Simulation summary

cubic BAs by HSE06 with spin-orbit coupling => difference between the direct and fundamental band gaps (HSE06+SOC) 2.15 eV, SOC-induced band gap narrowing (HSE06) 0.08 eV
Tl2CdGeS4 [I-42m, no. 121] by HSE06 with spin-orbit coupling => difference between the direct and fundamental band gaps (HSE06+SOC) 0.00 eV, SOC-induced band gap narrowing (HSE06) 0.22 eV
monoclinic GaAlO3 [C2/m, no. 12] by HSE06 with spin-orbit coupling => difference between the direct and fundamental band gaps (HSE06+SOC) 0.06 eV, SOC-induced band gap narrowing (HSE06) 0.00 eV
SrCd2As2 [P-3m1, no. 164] by HSE06 with spin-orbit coupling => difference between the direct and fundamental band gaps (HSE06+SOC) 0.00 eV, SOC-induced band gap narrowing (HSE06) 0.11 eV
Li2AgSb [F-43m, no. 216] by HSE06 with spin-orbit coupling => difference between the direct and fundamental band gaps (HSE06+SOC) 0.06 eV, SOC-induced band gap narrowing (HSE06) 0.19 eV
chalcopyrite CuGaTe2 by HSE06 with spin-orbit coupling => difference between the direct and fundamental band gaps (HSE06+SOC) 0.00 eV, SOC-induced band gap narrowing (HSE06) 0.25 eV
CaPb2S3 [Immm, no. 71] by HSE06 with spin-orbit coupling => difference between the direct and fundamental band gaps (HSE06+SOC) 0.00 eV, SOC-induced band gap narrowing (HSE06) 0.46 eV
Na2Pb2TeSe2 [R3m, no. 160] by HSE06 with spin-orbit coupling => difference between the direct and fundamental band gaps (HSE06+SOC) 0.11 eV, SOC-induced band gap narrowing (HSE06) 0.54 eV
Rb2PtI6 [Fm-3m, no. 225] by HSE06 with spin-orbit coupling => difference between the direct and fundamental band gaps (HSE06+SOC) 0.16 eV, SOC-induced band gap narrowing (HSE06) 0.11 eV
CaMgSnTe3 [P3m1, no. 156] by HSE06 with spin-orbit coupling => difference between the direct and fundamental band gaps (HSE06+SOC) 0.29 eV, SOC-induced band gap narrowing (HSE06) 0.10 eV
Pb3Se2S [Pmmn, no. 59] by HSE06 with spin-orbit coupling => difference between the direct and fundamental band gaps (HSE06+SOC) 0.00 eV, SOC-induced band gap narrowing (HSE06) 0.54 eV
In7AsP6 [I-4m2, no. 119] by HSE06 with spin-orbit coupling => difference between the direct and fundamental band gaps (HSE06+SOC) 0.00 eV, SOC-induced band gap narrowing (HSE06) 0.06 eV
Au3VTe4 [P-43m, no. 215] by HSE06 with spin-orbit coupling => difference between the direct and fundamental band gaps (HSE06+SOC) 0.44 eV, SOC-induced band gap narrowing (HSE06) 0.10 eV